Calculated properties

Calculations on Zn2AuSbO6 (P-1) with r2SCAN+rVV10 yield a magnetic moment per atom of 0.00 μB/atom.
With r²SCAN, we obtain for AuAlWO6 (Pc) a heat of formation of -1.87 eV atom⁻¹.
Calculations on Ta5N3 (Cmc2_1) with r²SCAN yield a density of 15.36 g/cm^3, an E_hull (compound itself excluded from the hull) of 39 meV atom⁻¹, a cohesive energy of 7.85 eV atom⁻¹ and an electronic DOS g(EF) of 0.32 per eV per atom.
Calculations on Ag2PtZrO5 (Pnma) with PET-MAD, harmonic, on a structure that the potential relaxed and DFT didn't yield a minimum optical mode frequency at Γ from a machine-learning force field (MLFF, imaginary modes negative) of 37 cm^-1, a maximum phonon frequency at Γ from a machine-learned interatomic potential (no NAC) of 718 cm^-1, a lowest vibrational wavenumber among modes that double the unit cell (machine-learned force field, negative when imaginary) of 22 cm^-1, an imaginary soft-mode frequency from an ML potential (most negative value, 0 if none) of 0 cm^-1, a maximum phonon frequency (machine-learning potential) of 718 cm^-1 and a mean phonon frequency ⟨ω⟩ (MLIP) of 311 cm^-1.